Calculated properties

1. N vacancy near the Si3N4/Al0.25Ga0.75N interface, polar faces of Al0.25Ga0.75N, 2.3 Å into the amorphous Si3N4 from interface 2, the N face, (000-1), of Al0.25Ga0.75N against Si3N4, at a site bonded to 3 Si: hybrid DFT (HSE06) (remark: one site in one model; one charge is only metastable; the defect moves or rebonds away from this site; not converged with the cell's size; this method missed its lab check) trap energy E_T − E_V for the -1/-2 transition, with respect to the Al0.25Ga0.75N valence band 5.51 eV, depth of the (-1/-2) level below the Al0.25Ga0.75N conduction band minimum -1.79 eV, (-1/-2) charge transition level above the VBM of amorphous Si3N4 4.92 eV, E_C − E_t (-1/-2, a-Si3N4) -0.48 eV, trap energy E_T − E_V for the -1/-3 transition, with respect to the Al0.25Ga0.75N valence band 4.78 eV, depth of the (-1/-3) level below the Al0.25Ga0.75N conduction band minimum -1.06 eV
2. bare RuAl (110) substrate, C atom (bonded to 3 H and O) of intact adsorbed MeOH, coverage 1.00 per nm²: RPBE ΔSCF on r2SCAN+rVV10 geometries (remark: not checked against measurements) core-level C 1s binding-energy shift (relative to C bonded to 3 H and O in gaseous MeOH, after adding the adsorbate-free surface's work function) -1.34 eV
3. rutile SnO2 [P42/mnm], Zn on Sn's site, in its lowest form at each charge: hybrid DFT (HSE06) (remark: not checked against measurements) E(-/2-) - E_VBM 1.23 eV, pressure coefficient of the (-1/-2) transition level relative to the valence band maximum -1 meV/GPa, pressure coefficient of the energy separation from the (-1/-2) level up to the CBM 56 meV/GPa
4. amorphous In-Ga-Zn-O (In:Ga:Zn = 3:2:1), In atom (neighbours O at 2.03, 2.05, 2.17, 2.21, 2.31 and 2.47 Å; nearest metal In at 3.07 Å; 4.82 Å from the defect) at an O vacancy (charge +1; the missing O was bonded to 2 In, 1 Ga and 1 Zn; nearest metals Ga at 2.0 Å, Zn at 2.5 Å, In at 2.7 Å, In at 3.1 Å and In at 3.6 Å): LAK on r2SCAN geometries (remark: not checked against measurements; a learned potential made the glass; it may ionize in a larger cell; the isotropic part lacks core polarization; this form is never the stable one in HSE06) ¹¹⁵In Fermi contact hyperfine coupling 155 MHz, ¹¹⁵In hyperfine coupling tensor principal component (smallest in magnitude) 152 MHz, ¹¹⁵In hyperfine coupling tensor principal component (intermediate in magnitude) 152 MHz, largest-magnitude principal value of the ¹¹⁵In hyperfine tensor 160 MHz